| Formula | Symmetry | System | Theory | Remark | Result |
|---|---|---|---|---|---|
| Ni7Au | Fm-3m | Zn substituting for Au, 1 in 4 | DFT (PBEsol) | - | lattice parameter a 7.085 Å; average distance from the dopant site to its 12 nearest neighbors 2.457 Å; ΔV_atom/V_atom -1.508 % |
| monoclinic NiPd2IrGe2 | P21/m | - | rVV10 | doubtful: it includes the strain energy of another functional's geometry | formation enthalpy -0.29 eV/atom |
| orthorhombic SnBa | Cmcm | (001) surface plane, t_film = 4.7 Å | DFT (PBE) | - | E_vac − EF 2.62 eV |
| AlPO4 | P21 | (001) surface, 9.0 Å film | PBE+D3(BJ) | - | electron affinity χ 4.09 eV |
| tetragonal PtCu | P4/mmm | - | WC | - | Drude plasma energy ħω_p averaged over directions 6.580 eV; Drude ħω_p (ab-plane component) 6.860 eV; Drude ħω_p (c-axis component) 5.981 eV; ρ0λ averaged over transport directions 6.930 10⁻¹⁶ Ω m²; resistivity–mean free path product in the basal plane 6.104 10⁻¹⁶ Ω m²; bulk resistivity × MFP, c direction 9.505 10⁻¹⁶ Ω m² |
| trigonal SnTiS3Se | P3m1 | Br_Se center, 1 in every 4 substituted | PBE+D3(BJ) | doubtful | total spin magnetic moment of the cell 0.116 Bohr magnetons; highest spin moment of any atom 0.029 Bohr magnetons |
| SnSSe | P3m1 | Bi substituting for Se, under -1.2% of biaxial strain in the (0001) plane, 1 in 9 | DFT-LDA | doubtful | total spin magnetic moment of the cell 0.001 Bohr magnetons; highest spin moment of any atom 0.000 Bohr magnetons |
| tetragonal NaRbClI | P4mm | (110) surface plane, t_film = 9.7 Å | HSE06@PBE | - | computed Eg^dir 4.878 eV |
| AgHF2 | R-3m | (10-10) surface, 8.9 Å film | r2SCAN meta-GGA | - | IP 6.56 eV |
| Mg4SnSiO8 | F-43m | - | r2SCAN meta-GGA | - | electron band mass 0.36 m_0 |
| PtZn | - | (001)-oriented slab, around 7 angstroms thick, outermost platinum swapped out for mercury | PW91 | doubtful | density of electronic states g(E) within roughly 0.2 eV on either side of the Fermi level 0.464 states/eV per atom |
| rhombohedral Al2Ga2InSb5 | R3m | (11-20) surface plane, t_film = 4.4 Å | r2SCAN meta-GGA | - | IP 5.17 eV |
| orthorhombic AlNiNa2F7 | Imma | neutral Li_i center, supercell size: 44 atoms | r2SCAN meta-GGA | - | total spin magnetic moment of the cell 7 Bohr magnetons; highest spin moment of any atom 1.569 Bohr magnetons |
| rhombohedral Sb | R-3m | (11-20) surface plane, t_film = 13.1 Å | DFT-LDA | doubtful | density of electronic states g(E) within roughly 0.2 eV on either side of the Fermi level 0.240 states/eV per atom |
| cubic Fe4MgLiO8 | F-43m | - | r2SCAN meta-GGA | not the ground state | computed energy band gap 0.00 eV |
| cubic PdSbSe | P213 | neutral V_Se center, supercell size: 24 atoms | AM05 | - | density of electronic states g(E) within roughly 0.4 eV on either side of the Fermi level 0.409 states/eV per atom |
| NiCu2Al3 | P2/m | neutral Al vacancy (next to 4 Cu and 4 Ni), 24-atom cell, from the pure elements | DFT (PBE) | - | E_f 1.36 eV |
| orthorhombic AlNbTa2CN3 | Pmm2 | - | DFT (PBEsol) | doubtful: it includes the strain energy of another functional's geometry | ΔH_mix relative to Nb3AlCN3 (Pmm2) and Ta3AlCN3 (Pmm2) -17.64 meV/atom |
| monoclinic Ta3Ge2Si4 | C2 | (001) surface plane, t_film = 20.0 Å | DFT (PBE) | - | E_vac − EF 4.31 eV |
| orthorhombic Ti2CN | Pmmm | Zr_Ti center (next to 6 N), 8.33% Zr substitution | DFT (PBEsol) | - | lattice parameter a 3.033 Å; b lattice parameter 4.276 Å; c lattice constant 9.090 Å; average distance from the dopant site to its 6 nearest neighbors 2.188 Å; ΔV_atom/V_atom 2.455 % |
| SiGeO4 | Cmmm | (100) surface, 12.3 Å film | DFT (PBEsol) | - | IP 8.07 eV |
| tetragonal YSe | I4/mmm | neutral V_Se center, (001)-oriented, in-plane biaxial strain of -2%, supercell size 32 atoms | DFT (PBEsol) | - | average outward movement of the atoms coordinating the defect site -0.043 Å; maximum atomic displacement in the host lattice 0.066 Å |
| β-NaFeO2-type ZnGeN2 | - | - | DFT (PBEsol) | doubtful: it includes the strain energy of another functional's geometry | formation enthalpy -0.32 eV/atom |
| orthorhombic NiPtZr2 | Amm2 | (010) surface plane, t_film = 6.7 Å | DFT (PBEsol) | - | nearest-neighbor distance averaged over all atoms 2.602 Å; separation of the film's two opposite outermost atomic planes 4.970 Å; shortest interatomic distance d_min 2.568 Å |